Simulation summary

Q: What does LAK on r2SCAN geometries give for a Ga atom (bonded to 4 O; 3.88 Å from the defect) at an O vacancy holding two H (charge 0; as two H on metals; the missing O was bonded to 2 In and 2 Zn; nearest metals In at 2.0 Å, Zn at 2.2 Å, In at 2.3 Å, Zn at 2.5 Å and Zn at 3.5 Å) in amorphous InGaZnO4 with a low mass density of 5.53 g cm⁻³ (remark: such values missed their lab check; a learned potential made the glass; the sign means little, as η is near 1)?
A: The ⁷¹Ga quadrupolar coupling constant C_Q is -14.4 MHz.

Task: estimate the HSE06 on r2SCAN geometries result for a Ga atom (bonded to 4 O at 1.80 to 1.89 Å) (the 2nd highest in coupling of 4 such) in amorphous In-Ga-Zn oxide (In:Ga:Zn = 1:3:2) (defect-free, quenched sample 4) (remark: such values missed their lab check; a learned potential made the glass).
Answer: ⁷¹Ga quadrupolar coupling constant C_Q -14.6 MHz

Q: What does r2SCAN with semicore states give for a Ga atom (bonded to 5 O at 1.84 to 1.97 Å) in a-Ga2O3 (undefected host, quenched structure no. 1) (remark: such values missed their lab check; a learned potential made the glass)?
A: The ⁷¹Ga quadrupolar coupling constant C_Q is 20.1 MHz.

Task: estimate the LAK on r2SCAN geometries result for a Ga atom (bonded to 4 O; 3.84 Å from the defect) at an O vacancy holding one H (charge +1; as H on metal; the missing O was bonded to 1 In and 2 Ga; nearest metals Ga at 1.8 Å, In at 2.2 Å, Ga at 2.3 Å, Ga at 3.4 Å and Ga at 3.7 Å) in amorphous oxide of In and Ga in the atomic ratio 1:5 (remark: such values missed their lab check; a learned potential made the glass).
Answer: ⁷¹Ga quadrupolar coupling constant C_Q 13.8 MHz

Q: What does HSE06 on r2SCAN geometries give for a Ga atom (with a share of the trapped electrons; neighbours O at 1.84, 1.84 and 1.94 Å; nearest metal In at 2.70 Å; 3.44 Å from the defect) at interstitial H (charge -1; as a hydroxyl; nearest metals In at 2.6 Å, In at 2.8 Å, Ga at 2.9 Å, Ga at 3.0 Å and Ga at 3.4 Å) in amorphous oxide of In and Ga in the atomic ratio 1:2 (remark: such values missed their lab check; a learned potential made the glass; metals trap two of the electrons, and in HSE06 such forms are almost never as stable as charge +1)?
A: The ⁷¹Ga quadrupolar coupling constant C_Q is 14.4 MHz and the asymmetry parameter of the nuclear quadrupole interaction is 0.44.

Task: estimate the HSE06 on r2SCAN geometries result for a Ga atom (neighbours O at 1.86, 1.88 and 1.90 Å; H at 1.58 Å; nearest metal Zn at 3.08 Å; 1.58 Å from the defect) at interstitial H (charge -1; as H on metal; nearest metals Ga at 1.6 Å, In at 2.5 Å, Zn at 3.3 Å, Zn at 3.3 Å and In at 3.3 Å) in amorphous In-Ga-Zn oxide (In:Ga:Zn = 2:2:1) (remark: such values missed their lab check; a learned potential made the glass; usually not the lowest form at this charge).
Answer: ⁷¹Ga quadrupolar coupling constant C_Q -15.6 MHz and asymmetry parameter of the nuclear quadrupole interaction 0.38

Task: estimate the LAK on r2SCAN geometries result for a Ga atom (bonded to 4 O at 1.82 to 1.86 Å) in amorphous oxide of Ga and Zn in the atomic ratio 2:1 (undefected host, quenched structure no. 2) (remark: such values missed their lab check; a learned potential made the glass).
Answer: ⁷¹Ga quadrupolar coupling constant C_Q 7.4 MHz

Task: estimate the LAK on r2SCAN geometries result for a Ga atom (bonded to 5 O; 3.71 Å from the defect) at an O vacancy holding one H (charge +1; as H on metal; the missing O was bonded to 1 In and 2 Ga; nearest metals Ga at 1.9 Å, In at 2.5 Å, Ga at 2.9 Å, Ga at 2.9 Å and Ga at 3.3 Å) in amorphous mixed oxide of indium, gallium and zinc in the atomic proportions 1:4:1 (remark: such values missed their lab check; a learned potential made the glass; the sign means little, as η is near 1).
Answer: ⁷¹Ga quadrupolar coupling constant C_Q 13.8 MHz